First-principles data

r2SCAN gives ZrTaC2 (space group P6_3/mmc) a volume per atom of 12 Å³ per atom.
r2SCAN predicts that Ni2MnSi (space group Fm-3m) has a volume per atom of 11 Å³ per atom.
r2SCAN predicts that SrY2Ge4O12 (space group P4/nbm) has a volume per atom of 14 Å³ per atom.
PBEsol predicts that K4Sc14S21 (space group C2/m) has a volume per atom of 22 Å³ per atom.
r2SCAN+rVV10 predicts that CsNi27Ge9Te18 (space group R3m) has a volume per atom of 23 Å³ per atom.
r2SCAN predicts that Ta6Ru7 (space group P-1) has a volume per atom of 16 Å³ per atom.
r2SCAN gives BeGeAs2 (space group Pna21) a volume per atom of 20 Å³ per atom.
r2SCAN gives Ti2Ge3Si (space group C2) a volume per atom of 15 Å³ per atom.